First-principles data

Within r2SCAN, intermetallic Pt₇LiCu₄ (space group Pmm2, #25) (cell parameters taken from Ni₇LiCu₄) is found to have a density of states within about 0.4 eV of the Fermi level of 0.470 states/eV per atom.
intermetallic Zr₂TiV₆Mn₃ (space group Immm, #71) (-0.5% uniaxial deformation along [001]) was studied in HSEsol, where its density of states within about 0.4 eV of the Fermi level equals 0.743 states/eV per atom.
Within SCAN, IrRhZnAl (space group P-43m) is found to have a density of states within about 0.4 eV of the Fermi level of 0.266 states/eV per atom.
intermetallic Sc₅Ga₃ (space group P6₃/mcm, #193) was studied in PBEsol, where its density of states within about 0.4 eV of the Fermi level equals 1.152 states/eV per atom.
niobium disulphide (space group P6₃/mmc, #194) (cell parameters taken from NbSe₂) was studied in r2SCAN+D3(BJ), where its density of states within about 0.4 eV of the Fermi level equals 0.641 states/eV per atom.
Within HISS, Ca₃Ni₇SiGe (space group R3̄m, #166) (R3̄m atomic arrangement with 100% mixed pairs) is found to have a density of states within about 0.4 eV of the Fermi level of 0.334 states/eV per atom.
FeO₂I (space group C2/m, #12) was studied in SOGGA, where its density of states within about 0.4 eV of the Fermi level equals 0.788 states/eV per atom and its largest spin moment on one atom equals 3.644 μB.
Within HSEsol, Fe2Ir3 (space group C2/m) (spins up-up-down) is found to have a density of states within about 0.4 eV of the Fermi level of 0.548 states/eV per atom, a spin polarisation near the Fermi level of -5.48 % and a largest spin moment on one atom of 3.437 μB.
Within PBEsol, Sr3Cd2SnGe (space group Imm2) (remark: doubtful: it relaxed to a cell whose proportions differ from the given one's by over 8%) is found to have a density of states within about 0.4 eV of the Fermi level of 0.592 states/eV per atom.
intermetallic Ag₈Al₃Ga₃ (space group Pm, #6) (Pm atomic arrangement with 67% mixed pairs) was studied in r2SCAN, where its density of states within about 0.4 eV of the Fermi level equals 0.268 states/eV per atom.
Within rev-vdW-DF2, nickel copper gold sulfide (Ni₂CuAuS₈) (space group C2/m, #12) is found to have a density of states within about 0.4 eV of the Fermi level of 0.457 states/eV per atom.
Within rVV10, titanium niobium tin sulfide (Ti₂NbSnS₈) (space group P2/m, #10) (cell parameters taken from Hf₂NbSnS₈) is found to have a density of states within about 0.4 eV of the Fermi level of 0.350 states/eV per atom.
Cu₃AsS₃Se (space group Amm2, #38) was studied in vdW-DF2, where its density of states within about 0.4 eV of the Fermi level equals 0.272 states/eV per atom.
intermetallic HfFe₄Al₈ (space group I4/mmm, #139) (pressurized to 5 GPa) was studied in HSE06, where its density of states within about 0.4 eV of the Fermi level equals 0.300 states/eV per atom, its spin polarisation near the Fermi level equals -10.53 % and its largest spin moment on one atom equals 2.300 μB.
Within HISS, Fe5Co6In (space group Immm) (+1.6% biaxial strain in the (001) plane, other dimensions held) is found to have a density of states within about 0.4 eV of the Fermi level of 0.186 states/eV per atom, a spin polarisation near the Fermi level of 16.84 % and a largest spin moment on one atom of 3.355 μB.
Within PBEsol, Ni3PdTe8 (space group C2/m) is found to have a density of states within about 0.4 eV of the Fermi level of 0.529 states/eV per atom.
Within HISS, intermetallic YGa₃ (space group Pm3̄m, #221) is found to have a density of states within about 0.4 eV of the Fermi level of 0.364 states/eV per atom.
Y₈C₂BiSb₃ (space group Amm2, #38) was studied in r2SCAN, where its density of states within about 0.4 eV of the Fermi level equals 0.684 states/eV per atom.
intermetallic Ta₈Nb₃ (space group C2/m, #12) (-3% (001) biaxial strain, out-of-plane dimension fixed) was studied in PBEsol, where its density of states within about 0.4 eV of the Fermi level equals 1.259 states/eV per atom, its energy relative to the unstrained cell equals 49.18 meV/atom and its mean in-plane stress, positive in tension equals -15.47 GPa.
Nb3MoCu2Al6 (space group P3m1) (+3% shear strain between [11-20] and [0001]) was studied in PBEsol, where its density of states within about 0.4 eV of the Fermi level equals 0.353 states/eV per atom, its energy relative to the unstrained cell equals 4.577 meV/atom and its shear stress equals 3.308 GPa.
Within TM, Ge₃Sc₂Se₃Te₃ (space group R3m, #160) is found to have a density of states within about 0.4 eV of the Fermi level of 0.208 states/eV per atom.
Within MS-B86bl, intermetallic Ti₂Co₄GaAl (space group P4/mmm, #123) (P4/mmm atomic arrangement with 100% mixed pairs) is found to have a density of states within about 0.4 eV of the Fermi level of 0.364 states/eV per atom, a spin polarisation near the Fermi level of 87.25 % and a largest spin moment on one atom of 0.742 μB.
Within PBEsol+SOC, intermetallic MnPt₁₅ (space group Pm3̄m, #221) is found to have a density of states within about 0.4 eV of the Fermi level of 1.117 states/eV per atom, a largest spin moment on one atom of 3.689 μB and a largest orbital moment on one atom, in size of 0.047 μB.
intermetallic Fe₁₄AlSn (space group Cmmm, #65) (under biaxial strain of -2% in the (010) plane) was studied in HSE06, where its density of states within about 0.4 eV of the Fermi level equals 0.336 states/eV per atom, its spin polarisation near the Fermi level equals -46.18 % and its largest spin moment on one atom equals 3.014 μB.
intermetallic Mg₂Mo₄NiRh₅ (space group I4/mmm, #139) (under biaxial strain of +2% in the (001) plane) was studied in PBEsol, where its density of states within about 0.4 eV of the Fermi level equals 0.724 states/eV per atom and its mean in-plane stress, positive in tension equals 6.278 GPa.
Within PBEsol, platinum bismuth arsenide (Pt₁₆BiAs) (space group C2/m, #12) is found to have a density of states within about 0.4 eV of the Fermi level of 0.992 states/eV per atom, a shear modulus (Hill average) of 54.25 GPa, a Young's modulus (Hill average) of 151.7 GPa, a Poisson's ratio (Hill average) of 0.398, a longitudinal speed of sound in a polycrystal of 3.980 km/s and a transverse speed of sound in a polycrystal of 1.640 km/s.
Within PBEsol, Pb4N2Se (space group Cmcm) is found to have a density of states within about 0.4 eV of the Fermi level of 0.186 states/eV per atom.
Within BEEF-vdW, intermetallic LuAu₂ (space group Cmmm, #65) (cell parameters taken from UAu₂) is found to have a density of states within about 0.4 eV of the Fermi level of 0.631 states/eV per atom.
barium iridium oxide (Ba₂Ir₃O₈) (space group C2/m, #12) (+2.4% (001) biaxial strain, out-of-plane dimension fixed) was studied in EV93 (remark: doubtful: the average over energy may be far from the value at the Fermi level itself, and can even change the other way), where its density of states within about 0.4 eV of the Fermi level equals 0.476 states/eV per atom.
SnMo3S2Te6 (space group P3m1) was studied in HSE06, where its density of states within about 0.4 eV of the Fermi level equals 0.182 states/eV per atom.
SrMg2Ir4Si4 (space group I-42m) (-1% uniaxial strain along [100]) was studied in SCAN, where its density of states within about 0.4 eV of the Fermi level equals 0.386 states/eV per atom.
intermetallic Ni₄Cu₅Al₃ (space group P3m1, #156) was studied in HSE06, where its density of states within about 0.4 eV of the Fermi level equals 0.317 states/eV per atom.